PBEsol on HSE06 geometries gives the (Cd_{Ga}–P_{N}) defect complex in GaN (charge 0, spin 1/2, about Cs symmetry, nucleus: Ga with 4 N at 1.92 to 1.96 Å, 5.04 Å from the atom with the most spin, mean of 2 alike) a CQ(⁶⁹Ga) of 8.47 MHz and a net spin within the atom's Voronoi cell of 0.006 electrons.
hybrid DFT (HSE06) gives the point defect Br_{O} in monoclinic Ga₂O₃ (charge +2, spin 1/2, on the O site with 3 Ga at a mean 1.91 Å, about C1 symmetry, nucleus: Ga with 6 O at 1.90 to 2.08 Å, 2.08 Å from the atom with the most spin) (remark: this charge is never the stable one) a CQ(⁶⁹Ga) of 13.8 MHz, a nuclear quadrupole coupling asymmetry η of 0.13, a net spin within the atom's Voronoi cell of -0.005 electrons, a s contribution to the site's PAW-sphere spin magnetisation of -0.002 electrons, a p-orbital spin population in the atom's PAW sphere of -0.004 electrons and a d-projected spin magnetization within the atom's PAW sphere of -0.001 electrons.